According to r2SCAN+rVV10, the RbVN2 (112) surface in I-42d has an E_surf of 1.56 J/m2.
According to r²SCAN, the Li5InSn (0001) surface in R3m has an E_surf of 0.58 J/m2.
At the r²SCAN level, the Fe6Ga2Al (010) surface in C2/m shows an E_surf of 1.66 J/m2.
According to r²SCAN, the Ti8CO4 (201) surface in P-4m2 has an E_surf of 1.90 J/m2.